Computed values

CHGNet 0.3.0+D3(BJ) (machine-learned potential) gives Ba2CaWS6 (space group I4/m) (+3% biaxial strain in the (100) plane) an E_strained − E_unstrained of 6.112 meV per atom and an avg. in-plane stress (+ = tension) of 1.362 GPa.